Calculated properties

## BaSr5Se3Te3 (Cm)
HSE06 results
remark: doubtful: it includes the strain energy of another functional's geometry
enthalpy of mixing ΔH_mix from the R-3m end members Ba2SeTe and Sr2SeTe: 6.986 meV per atom